Zr2MnB2 in #127
functional: r2SCAN meta-GGA
mean Bader charge (Zr): 1.50 e
mean Bader charge (Mn): -0.07 e
mean Bader charge (B): -1.47 e

SrHf2F10 in C2/c
functional: r2SCAN meta-GGA
formation energy: -4.1 eV per atom

Mn2Br3Cl in C2/m
functional: HSE06 hybrid DFT
sizes of the largest moments within atomic spheres (Mn): 4.51 μB

NbW in #227
functional: r2SCAN meta-GGA
electrons per atom (filled shells, Nb 4d): 4.3
band centre from the Fermi level (filled shells, Nb 4d): -2.01 eV
electrons per atom (filled shells, W 5d): 4.9
band centre from the Fermi level (filled shells, W 5d): -2.19 eV

Ca2MgGeN in P4/mmm
functional: r2SCAN meta-GGA
interband ε2 (0.5 eV): 13
interband ε2 (0.75 eV): 13
interband ε2 (1 eV): 7.5
interband ε2 (1.25 eV): 3.9
interband ε2 (1.5 eV): 1.9
interband ε2 (2 eV): 2.8

Sc2Ti3Zn2 in R3m
functional: r2SCAN meta-GGA
plasma frequency: 1.65 eV
rms Fermi velocity: 1.74 ×10⁵ m/s
resistivity times mean free path: 33.8 ×10⁻¹⁶ Ω m²
lowest plasma frequency: 1.62 eV
highest plasma frequency: 1.67 eV
resistivity times mean free path along best axis: 33.2 ×10⁻¹⁶ Ω m²

CaZnIrO5 in C2/c
functional: r2SCAN meta-GGA
hole mass (at 8° from c): 1.9 m_e
hole mass (at 8° from the normal to the bc plane): 2.1 m_e
hole mass (along b): 26 m_e

GdRuSi in #129
functional: r2SCAN meta-GGA
calculated band gap: 0.0 eV

Cs3Fe2Cl9 in #194
functional: r2SCAN+U+rVV10
field gradient Vzz (Fe): 1.88 ×10²¹ V/m²
field gradient's asymmetry (Fe): 0.01

Cs4IrH6 in #167
functional: r2SCAN+rVV10
colour CIELAB (L*): 23
colour CIELAB (a*): -3
colour CIELAB (b*): -12
colour CIELAB (C*): 12

CuGaI4 in #82
functional: r2SCAN+rVV10
electron density of states mass: 0.91 m_e
effective density of conduction states at 300 K: 2.2e+19 per cm³
distance to the next conduction band: 1.68 eV
hole mass: 1.7 m_e
hole density of states mass: 3.8 m_e
effective density of valence states at 300 K: 1.9e+20 per cm³

La2Cu3Si5 in #72
functional: r2SCAN meta-GGA
nearest neighbours (Cu–Si): 2.40 Å
nearest neighbours (La–Si): 3.10 Å